We ran r2SCAN+rVV10 with PBEsol's Born charges and ε∞ on a rutile cell of 8 TiO2 formula units with 2 Ti replaced with Y and 1 O atom removed ((110) film with in-plane lattice fixed to MoO2, most favorable arrangement found, P1 symmetry, a ≤ b in the ideal rutile frame, one domain, fixed-cell response at 0 K) (remark: this method missed its lab check; the rutile cell is partly reconstructed; functionals give different space groups; for one orientation of the dopants; undoped rutile TiO2 comes out much too soft) and found that its permittivity between fields of ±1 MV/cm (normal to the film) is 12.7, its polarization induced by 1 MV/cm (normal to the film, in the stiffer sense) is 1.04 μC/cm² and its energy density stored at 1 MV/cm (normal to the film, in the stiffer sense) is 0.51 J/cm³.

We ran r2SCAN+rVV10 with PBEsol's Born charges and ε∞ on perovskite-type SrTiO3 in which lanthanum replaces 4 of the strontium atoms and scandium replaces 4 of the titanium atoms in 8 formula units (constant-strain, single-domain values at 0 K for one stress-free quasirandom P1 structure, pseudocubic axes ordered a ≤ b ≤ c) (remark: this method missed its lab check; seems to include a switch that may be irreversible; the cell is polar, so this may be a frozen ferroelectric's response; omits the quantum motion that keeps real SrTiO3 non-polar) and found that its permittivity between fields of ±1 MV/cm (along b) is 95.3, its polarization induced by 1 MV/cm (along b, in the stiffer sense) is 4.26 μC/cm², its energy density stored at 1 MV/cm (along b, in the stiffer sense) is 2.04 J/cm³, its polarization induced by 1 MV/cm (along b, in the softer sense) is 12.44 μC/cm² and its energy density stored at 1 MV/cm (along b, in the softer sense) is 4.82 J/cm³.

When TiO2 (anatase, 12 f.u.) with Ti partially replaced by 2 Mg and 4 Ta (stress-free P-1 cell, most stable atomic arrangement found, axes from the ideal anatase lattice (a ≤ b), evaluated for a single domain at 0 K with strain clamped) is calculated with LDA (remark: the same calculation in r2SCAN+rVV10 missed its lab check), the permittivity between fields of ±1 MV/cm (along a) is 40.1, the polarization induced by 1 MV/cm (along a) is 3.47 μC/cm² and the energy density stored at 1 MV/cm (along a) is 1.73 J/cm³.

We ran LDA on perovskite SrTiO3 with 1 Al for Ti and 1 Nb for Ti in 8 formula units (lowest arrangement found, stress-free, space group Pm, pseudocubic axes a ≤ b ≤ c, single domain at 0 K and fixed strain) (remark: the same calculation in r2SCAN+rVV10 missed its lab check; the cell is polar, so this may be a frozen ferroelectric's response; omits the quantum motion that keeps real SrTiO3 non-polar) and found that its permittivity between fields of ±1 MV/cm (along c) is 126, its polarization induced by 1 MV/cm (along c) is 11.10 μC/cm² and its energy density stored at 1 MV/cm (along c) is 4.62 J/cm³.